Q: What does DFT-r2SCAN give for KCoS2 (space group I-42d)?
A: The max. atomic moment is 1.66 μ_B, the magnetization is 0.00 T, the unsigned degree of spin polarisation at E_F is 0.0 % and the energy of the lowest non-ferromagnetic order relative to the ferromagnetic state is -157 meV per magnetic atom.

Q: What does r2SCAN+U give for Li2TiF4 (space group Fd-3m)?
A: The heat of formation is -3.09 eV per atom.

Q: What does r2SCAN+U+rVV10 give for RuMoCl6 (space group R32)?
A: The heat of formation is -0.99 eV per atom.

Task: estimate the DFT-r2SCAN result for Ag2BeO2 (space group Ibam).
Answer: crystallographic density D_x 5.68 g/cm3, decomposition energy ΔE_d (compound minus competing phases) 368 meV/atom and cohesive energy of the solid 3.96 eV per atom

Task: estimate the r2SCAN+rVV10 result for RbTlBr3 (space group C2/m).
Answer: cell volume per atom 33.2 Å³ per atom

Q: What does DFT-r2SCAN give for SrSeF6 (space group Fm-3m)?
A: The magnetic moment is 0.00 μB/atom.

Q: What does PBEsol+U+V (U and V by linear response) give for Cs2CuFeBr6 (space group I4/mmm) (element: Fe)?
A: The highest PBEsol+U+V on-site magnetic moment is 3.82 μ_B.

Task: estimate the DFT-r2SCAN result for CsNiAs (space group Pnma).
Answer: crystallographic density D_x 4.81 g/cm3, decomposition energy ΔE_d (compound minus competing phases) 7 meV/atom, cohesive energy of the solid 3.18 eV per atom and DOS at E_F 0.37 per eV per atom

Task: estimate the r2SCAN+rVV10 result for TlSnSbO6 (space group P-421m).
Answer: cell volume per atom 12.6 Å³ per atom

Task: estimate the DFT-r2SCAN result for TaCo2Ir (space group I4/mmm).
Answer: max. atomic moment 1.48 μ_B, magnetization 0.00 T, unsigned degree of spin polarisation at E_F 0.0 % and energy of the lowest non-ferromagnetic order relative to the ferromagnetic state -35 meV per magnetic atom

Q: What does r2SCAN+U give for CoVO3 (space group Pnma)?
A: The crystallographic density D_x is 5.08 g/cm3 and the decomposition energy ΔE_d (compound minus competing phases) is 11 meV/atom.

Task: estimate the r2SCAN+U result for Ca4FeO5 (space group C2).
Answer: heat of formation -2.90 eV per atom